Compound, System, Theory, Remark, ¹⁷O quadrupolar coupling constant C_Q [MHz], η (EFG)
Ga2O3 in the amorphous phase, "O atom (neighbours Ga at 1.83 Å (which has 4 O), Ga at 1.84 Å (4 O), Ga at 1.86 Å (4 O); 2.45 Å from the defect) at an O vacancy holding one H (charge +1; as H on metal; the missing O was bonded to 3 Ga; nearest metals Ga at 1.8 Å, Ga at 1.8 Å, Ga at 2.6 Å, Ga at 3.1 Å and Ga at 3.4 Å)", HSE06 on r2SCAN geometries, such values missed their lab check; a learned potential made the glass, 6.41, 0.46